Computed values

At the HSE03 level, CrRh₃ (112̄0) (space group P6̄m2, No. 187) (film thickness 5.3 Å) shows a work function of 4.55 eV.
At the r2SCAN level, a (101) film of Ti₃TaMn₂ (approximately 11 Å thick, indexed in the ordered unit cell, with Cu on the outermost Mn sites) shows a work function of 3.92 eV.